Q: What does hybrid DFT (HSE06) give for a Si atom (bonded to 1 H at 1.48 Å and 3 N at 1.75 to 1.80 Å; 1.0 Å into the amorphous Si3N4 from the interface at the N face (000-1) of GaN) in a stack of Si3N4 on polar GaN surfaces (remark: one small model of the interface)?
A: The intrinsic-atomic-orbital (IAO) charge of Si (ground state) is 1.28 e.